Computed values

At the harmonic transition-state theory on RPBE//rev-vdW-DF2 level, the elementary step Co(CH2CHCH2)(CO)3* → Co(CO)3* + CH2CHCH2* on CoSi(100) (Co/Si termination) precovered with 5.1 I per nm² (supercell area of 1.56 nm²) (remark: may be too fast, as any rise to the separated fragments isn't counted; the reactant is unbound in this method, so this means little) shows a log10(k_1/s⁻¹), forward step, T = 200 °C of -18.8, a log10(k_1/s⁻¹), forward step, T = 300 °C of -13.7 and a log10(k_1/s⁻¹), forward step, T = 400 °C of -10.1.